Calculated properties

| formula | symmetry | system | functional | remark | formation energy per atom [eV/atom] |
|---|---|---|---|---|---|
| Sn2WMo2S10 | Cm | two-dimensional crystal, 1L nanosheet | DFT-LDA | doubtful: it includes the strain energy of another functional's geometry | -0.61 |